Computed values

Crystal; Symmetry; System; Theory; Remark; ΔE_f [eV]
monoclinic Ba₂GeNAs; P2₁/m; neutral barium monovacancy (3-fold site), 40-atom cell, from the pure elements; rev-vdW-DF2; -; 3.78
triclinic ordered Sn₀.₂₅Si₀.₂₅Ge₀.₅; P1; neutral silicon on the germanium site (site 6 of 8), 32-atom cell, from the pure elements; GGA-PBEsol; -; 0.09
rhombohedral In₄Ga₃As₆Sb; R3m; neutral antimony on the indium site (site 4 of 4), 42-atom cell, from the pure elements; SevenNet-l3i5 (machine-learned potential); -; 1.18
Ca2Pd3AgAs4; P-4m2; neutral As-on-Ag antisite, 40-atom cell, from the pure elements; PET-OMat-S (machine-learned potential); -; 0.76
HfW2C2; R-3m; neutral W-on-Hf antisite, 35-atom cell, from the pure elements; PET-OMat-S (machine-learned potential); -; 2.42
monoclinic TiMo₂Al₈; Cm; neutral aluminum monovacancy (site 3 of 8), 33-atom cell, from the pure elements; GGA-PBEsol; -; 1.94
monoclinic PdAu₄In; C2/m; neutral gold monovacancy (next to 7 Au, 3 In and 2 Pd), 36-atom cell, from the pure elements; vdW-DF-C09; doubtful: it includes the strain energy of another functional's geometry; 1.07
cubic Cs₂RbAlCl₆; Fm3̄m; neutral interstitial rubidium, 30-atom cell, from the pure elements; HSE06 hybrid DFT; -; 1.39